Relaxed structures from a DFT study of an adlayer of CH3C on Al/Cu-terminated θ-CuAl2(101)

They can include metastable forms and reference structures, such as a clean host or a free molecule. Learned potentials proposed many of the starting structures, and made any amorphous part.

A slab (Al48C20Cu24H30), relaxed in rev-vdW-DF2 with the first 30 atoms held:
122
Lattice="12.0884 0 0 -3.0221 11.6434 0 0 0 22.5" pbc="T T F"
Al 3.979 2.763 6
Al 10.023 2.763 6
Al 0.957 6.644 6
Al 7.001 6.644 6
Al -2.065 10.525 6
Al 3.979 10.525 6
Cu 0 1.254 6.348
Cu 6.044 1.254 6.348
Cu 3.022 5.135 6.348
Cu 9.066 5.135 6.348
Cu 0 9.016 6.348
Cu 6.044 9.016 6.348
Al 0.957 3.626 6.696
Al 7.001 3.626 6.696
Al 3.979 7.507 6.696
Al 10.023 7.507 6.696
Al 0.957 11.388 6.696
Al 7.001 11.388 6.696
Al 2.065 1.235 7.896
Al 8.11 1.235 7.896
Al -0.957 5.116 7.896
Al 5.088 5.116 7.896
Al 2.065 8.997 7.896
Al 8.11 8.997 7.896
Cu 3.022 3.607 8.244
Cu 9.066 3.607 8.244
Cu 0 7.488 8.244
Cu 6.044 7.488 8.244
Cu 3.022 11.369 8.244
Cu 9.066 11.369 8.244
Al -0.976 9.805 8.539
Al 5.118 2.104 8.598
Al 11.069 2.051 8.591
Al 8.061 5.919 8.56
Al 2.051 5.971 8.571
Al 5.115 9.909 8.64
Al 0.982 3.485 9.623
Al 9.978 7.447 9.562
Al 3.994 7.477 9.744
Al 0.955 11.36 9.669
Al 7.035 3.554 9.836
Al 7.095 11.387 9.976
Cu -0.065 5.785 10.1
Cu 6.059 5.857 10.14
Cu 9.041 9.737 10.09
Cu 2.934 9.834 10.101
Cu 3.083 2.053 10.185
Cu 9.085 2.056 10.245
Al 1.217 0.206 10.289
Al 6.961 0.519 10.432
Al 7.096 8.236 10.408
Al 4.019 4.3 10.664
Al 9.991 4.316 10.753
Al 0.643 8.483 10.839
Al 1.895 6.095 11.452
Al 4.972 9.418 11.698
Cu 0.284 4.011 11.94
Al 7.853 6.179 12.044
Al -1.192 6.752 12.017
Cu 2.877 8.293 11.996
Cu -0.332 10.616 11.966
Al 10.742 1.838 12.215
Al 4.865 1.895 12.158
Cu 6.159 4.427 12.191
Al 4.806 6.576 12.314
Al 2.065 1.487 12.362
Al 7.925 2.158 12.443
C 3.37 5.202 12.403
Al 9.634 9.34 12.399
Al 2.165 10.835 12.368
C 9.603 5.365 12.468
C -0.597 8.592 12.578
Al 7.152 10.933 12.738
Cu 6.989 8.325 12.942
Cu 4.706 11.392 13.048
C 3.7 0.461 13.127
C 0.415 2.339 13.061
C 6.258 2.784 13.265
C 3.563 9.769 13.308
C 6.416 6.367 13.431
C 9.283 1.01 13.469
H 3.104 3.399 13.652
C 3.107 4.508 13.735
C 8.269 9.698 13.711
C 9.554 4.732 13.868
H 8.702 4.036 14.009
C 0.035 8.407 13.988
H 10.473 4.17 14.1
H 0.457 7.392 14.148
H 2.129 4.771 14.174
H 0.869 9.102 14.178
H 3.881 4.747 14.481
C 0.387 2.373 14.604
C 3.694 0.306 14.669
H 9.449 5.494 14.661
C 6.162 2.808 14.789
H -0.707 8.572 14.789
C 3.733 9.281 14.75
C 6.459 6.223 14.947
H 4.678 8.722 14.877
C 9.363 1.138 15.01
H 0.375 1.351 15.027
H -0.483 2.891 15.038
H 1.279 2.87 15.024
H -0.188 11.349 15.014
H 2.918 8.6 15.056
H 1.578 11.458 15.068
H 3.624 1.283 15.179
H 6.226 1.788 15.21
H 5.217 3.236 15.162
C 8.484 9.637 15.223
H 9.379 2.19 15.344
H 6.974 3.388 15.26
H 7.352 5.688 15.307
H 10.264 0.657 15.424
H 5.58 5.699 15.359
H 6.478 7.214 15.437
H 8.5 0.67 15.516
H 3.748 10.105 15.487
H 8.866 8.655 15.555
H 9.223 10.389 15.56
H 7.563 9.824 15.801

A slab (Al48C20Cu24H30), relaxed in rev-vdW-DF2 with the first 30 atoms held:
122
Lattice="12.0884 0 0 -3.0221 11.6434 0 0 0 22.5" pbc="T T F"
Al 3.979 2.763 6
Al 10.023 2.763 6
Al 0.957 6.644 6
Al 7.001 6.644 6
Al -2.065 10.525 6
Al 3.979 10.525 6
Cu 0 1.254 6.348
Cu 6.044 1.254 6.348
Cu 3.022 5.135 6.348
Cu 9.066 5.135 6.348
Cu 0 9.016 6.348
Cu 6.044 9.016 6.348
Al 0.957 3.626 6.696
Al 7.001 3.626 6.696
Al 3.979 7.507 6.696
Al 10.023 7.507 6.696
Al 0.957 11.388 6.696
Al 7.001 11.388 6.696
Al 2.065 1.235 7.896
Al 8.11 1.235 7.896
Al -0.957 5.116 7.896
Al 5.088 5.116 7.896
Al 2.065 8.997 7.896
Al 8.11 8.997 7.896
Cu 3.022 3.607 8.244
Cu 9.066 3.607 8.244
Cu 0 7.488 8.244
Cu 6.044 7.488 8.244
Cu 3.022 11.369 8.244
Cu 9.066 11.369 8.244
Al 11.083 2.054 8.546
Al 5.067 2.062 8.569
Al 2.168 5.994 8.628
Al 8.064 5.965 8.588
Al -1.032 9.813 8.58
Al 5.026 9.823 8.604
Al 0.974 3.493 9.645
Al 9.96 7.515 9.665
Al 0.954 11.234 9.654
Al 7.002 3.576 9.768
Al 6.968 11.374 9.791
Al 4.049 7.443 9.908
Cu 0.08 5.91 9.967
Cu 3.03 1.947 10.093
Cu 9.061 2.152 10.149
Cu 2.942 9.741 10.205
Cu 9.012 9.828 10.22
Cu 6.142 5.95 10.286
Al 6.968 8.328 10.35
Al 7.015 0.612 10.409
Al 1.052 0.453 10.524
Al 4.216 4.165 10.455
Al 10.472 4.198 10.666
Al 1.108 8.084 10.904
Al 5.191 9.968 11.719
Cu 0.664 4.638 11.847
Cu 3.095 0.039 11.904
Cu 9.098 0.599 12.008
Al -1.096 6.597 11.96
Cu 6.229 4.351 12.089
Al 8.081 6.118 12.133
Al -1.452 9.66 12.217
Cu 3.37 8.294 12.291
Al 0.11 2.359 12.351
Cu 8.151 8.785 12.448
Al 2.435 10.97 12.365
Al 3.165 2.415 12.481
C 9.767 5.071 12.513
Al 2.885 5.208 12.533
C -0.115 8.202 12.526
Al 8.317 11.487 12.531
Al 6.036 1.891 12.552
Al 8.991 3.071 12.595
Al 5.518 6.9 12.636
C 10.459 1.66 13.243
C 1.679 3.531 13.247
C 4.375 0.951 13.267
C 3.944 10.088 13.273
C 7.197 3.168 13.433
C 3.762 6.647 13.48
C 7.239 7.323 13.48
C 9.252 10.129 13.554
C 0.479 8.292 13.942
C 10.13 4.992 14.047
H 1.164 9.154 14.071
H -1.015 4.451 14.219
H 1.068 7.393 14.192
H 10.255 5.994 14.5
H 9.356 4.494 14.66
H -0.299 8.398 14.718
C 4.33 10.115 14.734
C 4.22 0.678 14.784
C 10.333 1.485 14.782
C 1.492 3.691 14.781
C 6.928 3.505 14.903
H 5.288 9.605 14.934
C 3.696 6.794 15.001
C 7.432 7.322 14.985
H 3.168 0.5 15.063
H 9.335 1.107 15.064
H 5.85 3.534 15.149
H 1.097 4.682 15.061
C 9.361 10.013 15.061
H 4.441 11.155 15.095
H 1.761 11.432 15.117
H 11.064 0.773 15.201
H 0.799 2.946 15.209
H 7.33 4.487 15.203
H 10.476 2.434 15.326
H 2.444 3.569 15.325
H 8.476 7.166 15.303
H 4.583 1.52 15.397
H 2.719 7.16 15.362
H 4.455 7.482 15.403
H 7.107 8.272 15.441
H -2.294 9.056 15.395
H 3.567 9.644 15.379
H 3.863 5.821 15.499
H 6.826 6.533 15.466
H -2.073 10.81 15.464
H 7.385 2.757 15.578
H 8.392 10.119 15.579

A slab (Al48C20Cu24H30), relaxed in rev-vdW-DF2 with the first 30 atoms held:
122
Lattice="12.0884 0 0 -3.0221 11.6434 0 0 0 22.5" pbc="T T F"
Al 3.979 2.763 6
Al 10.023 2.763 6
Al 0.957 6.644 6
Al 7.001 6.644 6
Al -2.065 10.525 6
Al 3.979 10.525 6
Cu 0 1.254 6.348
Cu 6.044 1.254 6.348
Cu 3.022 5.135 6.348
Cu 9.066 5.135 6.348
Cu 0 9.016 6.348
Cu 6.044 9.016 6.348
Al 0.957 3.626 6.696
Al 7.001 3.626 6.696
Al 3.979 7.507 6.696
Al 10.023 7.507 6.696
Al 0.957 11.388 6.696
Al 7.001 11.388 6.696
Al 2.065 1.235 7.896
Al 8.11 1.235 7.896
Al -0.957 5.116 7.896
Al 5.088 5.116 7.896
Al 2.065 8.997 7.896
Al 8.11 8.997 7.896
Cu 3.022 3.607 8.244
Cu 9.066 3.607 8.244
Cu 0 7.488 8.244
Cu 6.044 7.488 8.244
Cu 3.022 11.369 8.244
Cu 9.066 11.369 8.244
Al 5.064 2.086 8.575
Al 11.075 2.052 8.566
Al 2.141 5.992 8.602
Al 8.112 5.962 8.566
Al -1.08 9.798 8.587
Al 5.057 9.882 8.586
Al 9.983 7.492 9.64
Al 0.905 11.297 9.554
Al 0.963 3.502 9.702
Al 7.012 3.582 9.837
Al 4.044 7.566 9.754
Al 6.952 11.407 9.809
Cu 2.952 1.928 10.116
Cu 0.14 5.883 10.117
Cu 6.146 5.913 10.128
Cu 2.893 9.858 10.116
Cu 9.043 2.138 10.157
Cu 8.925 9.785 10.221
Al 6.906 8.321 10.312
Al 6.887 0.636 10.386
Al 0.851 0.435 10.598
Al 4.05 4.082 10.651
Al 10.367 4.24 10.714
Al 0.743 8.487 10.935
Al 2.372 6.136 11.534
Cu -0.048 11.41 11.801
Cu 8.714 0.591 12.018
Al -1.211 6.583 12.015
Cu 3.134 8.395 12.017
Al 5.228 9.845 12.024
Cu 6.012 4.417 12.071
Cu 0.652 4.465 12.077
Al 7.844 6.155 12.094
Al -0.431 2.247 12.316
Al 5.116 6.833 12.319
Al 5.682 1.951 12.443
C 3.986 5.166 12.438
Al -1.859 9.62 12.369
Al 2.395 10.957 12.38
Al 2.663 2.093 12.503
Al 8.7 3.088 12.55
C 9.535 5.13 12.509
Cu 7.651 8.835 12.542
C -0.425 8.277 12.618
Al 7.895 11.422 12.611
C 4.157 0.807 13.212
C 10.009 1.58 13.275
C 1.118 2.958 13.332
C 3.704 9.821 13.328
C 6.915 3.139 13.387
C 6.737 7.225 13.394
C 8.839 10.1 13.652
C 3.652 4.786 13.887
H 1.124 7.605 14.043
C 0.296 8.342 13.974
H 3.666 3.697 14.088
C 9.858 5.038 14.052
H 10.82 4.536 14.242
H 2.66 5.146 14.206
H 0.75 9.33 14.171
H 9.926 6.037 14.525
H 9.089 4.498 14.635
H 4.396 5.218 14.579
C 4.064 0.585 14.745
C 9.881 1.42 14.81
H -0.387 8.139 14.818
C 3.827 9.578 14.818
C 0.988 3.014 14.855
C 6.697 3.364 14.886
C 6.863 7.193 14.908
H 0.273 11.481 15.005
H 8.925 0.945 15.088
H 4.503 8.739 15.051
H 5.013 0.238 15.19
H 10.683 0.798 15.244
H 5.648 3.254 15.207
H 0.014 3.394 15.205
H 7.018 4.364 15.226
C 8.92 9.941 15.159
H 3.793 1.511 15.281
H 1.099 2.008 15.302
H 9.925 2.386 15.341
H 1.753 3.65 15.336
H 7.886 6.972 15.254
H 2.854 9.34 15.283
H 4.223 10.466 15.344
H 6.195 6.438 15.361
H 6.588 8.158 15.363
H 7.279 2.634 15.477
H 9.352 8.972 15.465
H -2.522 10.724 15.599
H 7.942 10.027 15.665

A slab (Al48C24Cu24H36), relaxed in rev-vdW-DF2 with the first 30 atoms held:
132
Lattice="12.0884 0 0 -3.0221 11.6434 0 0 0 22.5" pbc="T T F"
Al 3.979 2.763 6
Al 10.023 2.763 6
Al 0.957 6.644 6
Al 7.001 6.644 6
Al -2.065 10.525 6
Al 3.979 10.525 6
Cu 0 1.254 6.348
Cu 6.044 1.254 6.348
Cu 3.022 5.135 6.348
Cu 9.066 5.135 6.348
Cu 0 9.016 6.348
Cu 6.044 9.016 6.348
Al 0.957 3.626 6.696
Al 7.001 3.626 6.696
Al 3.979 7.507 6.696
Al 10.023 7.507 6.696
Al 0.957 11.388 6.696
Al 7.001 11.388 6.696
Al 2.065 1.235 7.896
Al 8.11 1.235 7.896
Al -0.957 5.116 7.896
Al 5.088 5.116 7.896
Al 2.065 8.997 7.896
Al 8.11 8.997 7.896
Cu 3.022 3.607 8.244
Cu 9.066 3.607 8.244
Cu 0 7.488 8.244
Cu 6.044 7.488 8.244
Cu 3.022 11.369 8.244
Cu 9.066 11.369 8.244
Al 8.013 5.949 8.473
Al 5.026 2.065 8.582
Al 1.995 5.932 8.569
Al -0.947 9.874 8.589
Al 5.032 9.864 8.562
Al 11.117 2.105 8.657
Al 9.973 7.479 9.446
Al 6.999 3.523 9.597
Al 3.95 7.495 9.59
Al 7.007 11.332 9.706
Al 0.992 3.583 9.756
Al 0.958 11.381 9.829
Cu -0.141 5.889 10.091
Cu 6.091 5.973 10.11
Cu 2.878 9.721 10.14
Cu 9.072 2.078 10.239
Cu 9.008 9.707 10.178
Cu 3.072 2.115 10.255
Al 6.787 8.45 10.365
Al 0.755 8.23 10.544
Al 7.158 0.237 10.637
Al 1.169 0.348 10.627
Al 3.651 4.668 10.639
Al 9.398 4.816 10.568
Cu 5.792 4.203 11.627
Al 11.064 2.322 11.728
Cu 2.895 7.939 11.882
Cu 9.295 0.399 12.04
Al 1.335 5.579 11.97
Al 9.877 7.482 12.026
Cu 3.162 0.453 12.186
Al 7.692 2.434 12.239
Cu -0.951 4.69 12.194
Al 5.005 6.694 12.178
Al -0.741 9.731 12.212
Al 4.914 2.147 12.347
C 0.318 1.002 12.397
C 3.215 5.887 12.37
C 6.445 0.779 12.496
Al 1.764 2.585 12.487
Al 2.451 10.528 12.539
Al 8.569 10.765 12.471
C 9.421 5.644 12.553
Cu 7.748 8.527 12.65
Al 7.418 5.732 12.665
Al 5.457 9.242 12.958
C 0.631 4.095 13.149
C 9.687 9.112 13.194
C 6.878 3.873 13.277
C 0.627 10.59 13.338
C 3.567 9.15 13.399
C 6.772 10.665 13.37
C 3.366 2.008 13.535
C 6.367 7.27 13.497
C 3.379 5.395 13.838
C 0.468 0.807 13.946
H 3.373 4.295 13.869
C 6.847 0.644 14.013
C 9.446 5.276 14.083
H 1.343 0.191 14.194
H 4.282 11.314 14.222
H 9.43 4.188 14.26
H 4.338 5.702 14.29
H 11.672 0.347 14.423
H 7.567 1.404 14.384
H 0.586 1.759 14.49
H 2.594 5.77 14.51
H 10.336 5.695 14.578
H 5.961 0.734 14.663
C 6.453 3.758 14.735
C 0.48 4.183 14.68
H 8.59 5.685 14.664
C 3.173 8.555 14.749
C -2.273 8.897 14.726
H 2.133 8.18 14.774
C 0.58 10.512 14.855
C 6.697 10.93 14.899
C 3.391 1.959 15.048
H 5.861 2.863 14.973
H 0.301 5.215 15.035
C 6.352 7.338 15.044
H -1.373 8.316 14.992
H 9.764 0.363 15.148
H -0.364 3.582 15.065
H 5.852 4.614 15.078
H 3.809 7.72 15.075
H 8.958 8.347 15.142
H 1.381 3.833 15.211
H 0.538 9.457 15.175
H -2.206 9.842 15.288
H -0.295 10.998 15.313
H 7.342 3.716 15.395
H 6.067 8.33 15.439
H 7.517 10.435 15.449
H 5.764 10.567 15.371
H 1.471 10.932 15.35
H 4.25 1.421 15.479
H 2.487 1.524 15.509
H 3.461 2.987 15.453
H 5.645 6.626 15.502
H 7.336 7.121 15.493
H 3.239 9.322 15.549

A slab (Al48C24Cu24H36), relaxed in rev-vdW-DF2 with the first 30 atoms held:
132
Lattice="12.0884 0 0 -3.0221 11.6434 0 0 0 22.5" pbc="T T F"
Al 3.979 2.763 6
Al 10.023 2.763 6
Al 0.957 6.644 6
Al 7.001 6.644 6
Al -2.065 10.525 6
Al 3.979 10.525 6
Cu 0 1.254 6.348
Cu 6.044 1.254 6.348
Cu 3.022 5.135 6.348
Cu 9.066 5.135 6.348
Cu 0 9.016 6.348
Cu 6.044 9.016 6.348
Al 0.957 3.626 6.696
Al 7.001 3.626 6.696
Al 3.979 7.507 6.696
Al 10.023 7.507 6.696
Al 0.957 11.388 6.696
Al 7.001 11.388 6.696
Al 2.065 1.235 7.896
Al 8.11 1.235 7.896
Al -0.957 5.116 7.896
Al 5.088 5.116 7.896
Al 2.065 8.997 7.896
Al 8.11 8.997 7.896
Cu 3.022 3.607 8.244
Cu 9.066 3.607 8.244
Cu 0 7.488 8.244
Cu 6.044 7.488 8.244
Cu 3.022 11.369 8.244
Cu 9.066 11.369 8.244
Al 11.095 2.048 8.538
Al 2.017 5.981 8.518
Al 5.117 2.115 8.603
Al 8.071 5.959 8.626
Al -0.95 9.82 8.589
Al 5.07 9.848 8.555
Al 0.877 3.573 9.646
Al 4.005 7.444 9.694
Al 0.97 11.384 9.695
Al 7.075 3.55 9.77
Al 10.026 7.392 9.841
Al 7.055 11.303 9.758
Cu 3.024 2.03 9.997
Cu -0.02 5.912 10.075
Cu 9.079 9.696 10.12
Cu 9.197 2.027 10.192
Cu 2.978 9.834 10.156
Cu 5.972 5.827 10.273
Al 7.09 0.603 10.387
Al 3.615 4.715 10.441
Al 7.165 8.085 10.365
Al 1.162 0.184 10.571
Al 1.088 8.119 10.622
Al 10.012 4.456 10.705
Al 5.188 9.802 11.401
Cu 5.363 3.773 11.727
Cu 3.164 0.649 12.024
Al 11.349 1.956 12.043
Cu 0.066 4.324 11.965
Cu 3.247 8.338 11.99
Cu 9.327 0.292 12.079
Al 1.895 2.818 12.071
Al -1.728 9.279 12.14
Al 1.592 10.267 12.226
C 1.103 1.023 12.442
C 3.376 4.095 12.367
Al -0.555 6.781 12.361
C 0.193 8.746 12.403
Al 5.864 1.444 12.519
C 9.205 4.838 12.494
Al 5.305 6.96 12.467
Al 8.581 2.803 12.567
Al 7.219 5.073 12.551
Al 2.303 5.878 12.706
Cu 9.005 6.925 12.714
Al 7.31 8.882 13.095
C 6.708 3.127 13.235
C 5.928 10.301 13.17
C 4.607 0.216 13.361
C 9.96 1.681 13.394
C 0.511 5.538 13.461
C 3.609 7.131 13.452
C 6.961 6.824 13.564
C 9.194 8.77 13.604
C 0.851 0.36 13.803
H 9.01 11.378 13.8
C 3.673 4.059 13.893
C 0.61 8.769 13.924
C 9.633 4.761 14
H 10.54 4.162 14.132
H 1.625 9.179 14.125
H -1.335 11.353 14.105
H 3.93 3.031 14.194
H 4.496 4.718 14.206
H 0.65 7.765 14.375
H 4.169 9.896 14.395
C 5.043 10.568 14.379
H 4.624 11.59 14.377
H 2.798 4.336 14.518
H 9.849 5.751 14.455
H -0.087 9.377 14.513
H 0.739 1.111 14.605
H 8.85 4.323 14.65
C 6.527 3.1 14.791
C 4.3 0.25 14.857
C 10.059 1.398 14.879
C 0.493 5.271 14.973
C 3.624 7.412 14.952
H 10.569 0.45 15.12
H 5.764 2.392 15.149
C 6.881 6.727 15.104
C 9.559 8.73 15.085
H 3.929 1.23 15.206
H 6.256 4.075 15.222
H 0.527 4.194 15.22
H 0.513 11.164 15.17
H 7.466 2.798 15.286
H 2.723 7.935 15.314
H 4.481 8.024 15.274
H -1.597 8.184 15.308
H 5.573 10.444 15.342
H 9.074 1.349 15.373
H 10.621 2.201 15.393
H 5.998 6.156 15.431
H 5.202 0.022 15.456
H -0.407 5.667 15.475
H 1.349 5.735 15.497
H 7.76 6.23 15.548
H 3.685 6.473 15.537
H -2.393 9.76 15.47
H 6.788 7.708 15.605
H 8.785 8.277 15.723

A slab (Al48C24Cu24H36), relaxed in rev-vdW-DF2 with the first 30 atoms held:
132
Lattice="12.0884 0 0 -3.0221 11.6434 0 0 0 22.5" pbc="T T F"
Al 3.979 2.763 6
Al 10.023 2.763 6
Al 0.957 6.644 6
Al 7.001 6.644 6
Al -2.065 10.525 6
Al 3.979 10.525 6
Cu 0 1.254 6.348
Cu 6.044 1.254 6.348
Cu 3.022 5.135 6.348
Cu 9.066 5.135 6.348
Cu 0 9.016 6.348
Cu 6.044 9.016 6.348
Al 0.957 3.626 6.696
Al 7.001 3.626 6.696
Al 3.979 7.507 6.696
Al 10.023 7.507 6.696
Al 0.957 11.388 6.696
Al 7.001 11.388 6.696
Al 2.065 1.235 7.896
Al 8.11 1.235 7.896
Al -0.957 5.116 7.896
Al 5.088 5.116 7.896
Al 2.065 8.997 7.896
Al 8.11 8.997 7.896
Cu 3.022 3.607 8.244
Cu 9.066 3.607 8.244
Cu 0 7.488 8.244
Cu 6.044 7.488 8.244
Cu 3.022 11.369 8.244
Cu 9.066 11.369 8.244
Al 8.017 5.953 8.497
Al 5.022 9.873 8.526
Al 5.051 2.075 8.592
Al 11.147 2.121 8.64
Al 1.978 5.918 8.579
Al -0.97 9.872 8.599
Al 9.952 7.494 9.483
Al 7.006 3.566 9.629
Al 3.948 7.48 9.572
Al 7.005 11.364 9.716
Al 1.009 3.563 9.796
Al 0.983 11.359 9.841
Cu -0.154 5.896 10.119
Cu 2.889 9.699 10.106
Cu 9.125 2.099 10.23
Cu 6.068 6.037 10.161
Cu 8.958 9.723 10.183
Cu 3.119 2.1 10.265
Al 6.677 8.55 10.314
Al 0.742 8.218 10.502
Al 7.205 0.235 10.584
Al 3.719 4.684 10.609
Al 9.486 4.774 10.561
Al 1.302 0.278 10.661
Cu 5.811 4.256 11.671
Al 11.147 2.169 11.784
Cu 2.768 7.877 11.843
Al 1.429 5.566 11.984
Cu 9.309 0.438 12.058
Cu -0.802 4.547 12.129
Al -1.791 7.318 12.066
Cu 3.365 0.377 12.241
Al 7.778 2.47 12.226
Al 5.025 2.142 12.314
C 3.344 5.86 12.339
Al 4.987 7.045 12.309
Cu 8.062 8.372 12.282
Al -0.512 9.675 12.323
C 0.499 0.921 12.433
C 6.593 0.775 12.453
Al 1.909 2.534 12.509
Al 2.711 10.412 12.506
C 9.566 5.542 12.564
Al 7.52 5.738 12.585
Al 8.664 10.718 12.571
Al 5.873 9.373 13.038
C 0.785 4.052 13.165
C -2.23 9.019 13.151
C 3.949 8.952 13.185
C 6.934 3.892 13.265
C 6.649 7.351 13.422
C 0.922 10.488 13.395
C 6.931 10.918 13.529
C 3.525 1.971 13.551
H 3.553 4.277 13.848
C 3.536 5.377 13.808
C 6.825 0.572 13.99
C 0.717 0.689 13.971
C 9.545 5.102 14.065
H 1.691 0.228 14.17
H 9.482 4.007 14.189
H 4.502 5.7 14.244
H 4.263 11.24 14.217
H 12.047 0.046 14.462
H 5.876 0.628 14.544
H 7.498 1.319 14.451
H 2.76 5.745 14.496
H 0.662 1.625 14.552
H 10.451 5.449 14.585
C 3.562 8.523 14.631
C 6.547 3.78 14.732
C 0.629 4.139 14.691
H 8.701 5.52 14.651
H 2.528 8.139 14.694
C -2.248 8.838 14.691
C 0.853 10.43 14.917
H 5.931 2.899 14.966
H 0.414 5.165 15.046
C 6.743 7.452 14.967
H 9.95 7.784 15.002
C 6.852 11.425 14.985
H 10.131 0.855 15.081
C 3.546 1.943 15.066
H -0.196 3.512 15.076
H 5.979 4.649 15.1
H 4.201 7.732 15.051
H 8.892 9.188 15.129
H 1.54 3.818 15.223
H -1.446 9.398 15.194
H 0.794 9.378 15.249
H 3.616 9.369 15.345
H 7.447 3.701 15.373
H 7.755 7.267 15.354
H 6.461 8.45 15.366
H 1.734 10.849 15.43
H -0.025 10.934 15.352
H 5.856 11.314 15.442
H 4.405 1.414 15.512
H 2.643 1.51 15.53
H 3.609 2.976 15.46
H 6.074 6.735 15.474
H 7.543 10.88 15.656

A slab (Al48C24Cu24H36), relaxed in rev-vdW-DF2 with the first 30 atoms held:
132
Lattice="12.0884 0 0 -3.0221 11.6434 0 0 0 22.5" pbc="T T F"
Al 3.979 2.763 6
Al 10.023 2.763 6
Al 0.957 6.644 6
Al 7.001 6.644 6
Al -2.065 10.525 6
Al 3.979 10.525 6
Cu 0 1.254 6.348
Cu 6.044 1.254 6.348
Cu 3.022 5.135 6.348
Cu 9.066 5.135 6.348
Cu 0 9.016 6.348
Cu 6.044 9.016 6.348
Al 0.957 3.626 6.696
Al 7.001 3.626 6.696
Al 3.979 7.507 6.696
Al 10.023 7.507 6.696
Al 0.957 11.388 6.696
Al 7.001 11.388 6.696
Al 2.065 1.235 7.896
Al 8.11 1.235 7.896
Al -0.957 5.116 7.896
Al 5.088 5.116 7.896
Al 2.065 8.997 7.896
Al 8.11 8.997 7.896
Cu 3.022 3.607 8.244
Cu 9.066 3.607 8.244
Cu 0 7.488 8.244
Cu 6.044 7.488 8.244
Cu 3.022 11.369 8.244
Cu 9.066 11.369 8.244
Al 11.096 2.048 8.538
Al 2.017 5.981 8.519
Al 5.118 2.115 8.603
Al 8.071 5.959 8.626
Al -0.95 9.82 8.589
Al 5.07 9.848 8.554
Al 0.878 3.572 9.647
Al 4.005 7.443 9.694
Al 0.971 11.384 9.695
Al 7.076 3.549 9.77
Al 10.026 7.391 9.84
Al 7.055 11.303 9.757
Cu 3.025 2.029 9.996
Cu -0.02 5.911 10.075
Cu 9.079 9.696 10.12
Cu 9.198 2.027 10.192
Cu 2.979 9.833 10.155
Cu 5.973 5.827 10.273
Al 7.092 0.602 10.387
Al 3.616 4.715 10.441
Al 7.165 8.085 10.365
Al 1.164 0.183 10.571
Al 1.088 8.119 10.622
Al 10.013 4.456 10.706
Al 5.188 9.801 11.402
Cu 5.364 3.772 11.726
Cu 3.167 0.649 12.024
Al 11.351 1.955 12.042
Cu 0.067 4.323 11.965
Cu 3.248 8.337 11.989
Cu 9.328 0.291 12.079
Al 1.897 2.818 12.071
Al -1.729 9.278 12.139
Al 1.592 10.265 12.225
C 1.106 1.022 12.442
C 3.377 4.095 12.367
Al -0.555 6.78 12.361
C 0.192 8.745 12.402
Al 5.866 1.442 12.518
C 9.206 4.838 12.495
Al 5.306 6.96 12.467
Al 8.583 2.802 12.567
Al 7.22 5.072 12.551
Al 2.303 5.878 12.705
Cu 9.006 6.924 12.716
Al 7.31 8.882 13.095
C 6.71 3.125 13.234
C 5.928 10.3 13.17
C 4.609 0.215 13.361
C 9.962 1.68 13.394
C 0.511 5.538 13.461
C 3.61 7.131 13.451
C 6.962 6.824 13.564
C 9.193 8.77 13.604
C 0.855 0.359 13.803
H 9.015 11.377 13.801
C 3.675 4.062 13.894
C 0.608 8.769 13.923
C 9.633 4.758 14.001
H 10.543 4.162 14.132
H 1.628 9.167 14.122
H -1.33 11.352 14.104
H 3.922 3.032 14.196
H 4.504 4.713 14.205
H 0.636 7.767 14.379
H 4.167 9.901 14.394
C 5.043 10.57 14.379
H 4.629 11.594 14.378
H 2.802 4.347 14.518
H 9.844 5.747 14.46
H -0.082 9.388 14.509
H 0.745 1.11 14.605
H 8.852 4.313 14.65
C 6.529 3.1 14.79
C 4.307 0.25 14.857
C 10.065 1.395 14.878
C 0.494 5.271 14.974
C 3.624 7.412 14.951
H 10.571 0.445 15.117
H 5.738 2.424 15.147
C 6.882 6.73 15.104
C 9.561 8.731 15.085
H 3.93 1.228 15.205
H 6.299 4.084 15.225
H 0.535 4.195 15.221
H 0.529 11.16 15.177
H 7.455 2.758 15.282
H 2.72 7.928 15.315
H 4.477 8.03 15.273
H -1.592 8.19 15.306
H 5.572 10.441 15.342
H 9.081 1.35 15.376
H 10.631 2.196 15.391
H 5.997 6.161 15.432
H 5.214 0.033 15.454
H -0.408 5.662 15.474
H 1.348 5.741 15.497
H 7.76 6.231 15.549
H 3.692 6.473 15.536
H -2.397 9.761 15.469
H 6.791 7.712 15.604
H 8.79 8.274 15.723
